Crystal, Case, Functional, Effective CN of Ba, "d_mean(Ba), bond length [Å]", Effective CN of Zr, "d_mean(Zr), bond length [Å]", Effective CN of O, "d_mean(O), bond length [Å]"
polar orthorhombic ZrO2 (space group 29) with cation-site Ba at 6.25% and compensating O vacancies on 3.12% of the O sublattice, "in-plane cell vectors of the polar phase's (111) plane scaled by -2% biaxial strain, own orientation of lowest energy, one special quasi-random Zr30Ba2O62 cell", r2SCAN+rVV10, 6.8, 2.596, 6.5, 2.126, 3.2, 2.127